Computed values

[SevenNet-0 (machine-learned potential)] ZnS in Cm, Cd substituting for Zn (site 2 of 5), 1 in 15: substitution energy E_sub = 0.48 eV
[DFT-PBEsol] GaInAg₂Te₄ in #82, Sn substitutional on Ga, 1 of 5 replaced: substitution energy E_sub = 0.86 eV
[rVV10] rhombohedral lanthanum aluminium oxide, Sr substitutional on La, 1 of 8 replaced (remark: doubtful: it includes the strain energy of another functional's geometry): substitution energy E_sub = 3.19 eV
[DFT (LDA)] Sn₃GeO₈ in #71, Sb substitutional on Sn (site 2 of 2), 1 of 6 replaced: substitution energy E_sub = 1.61 eV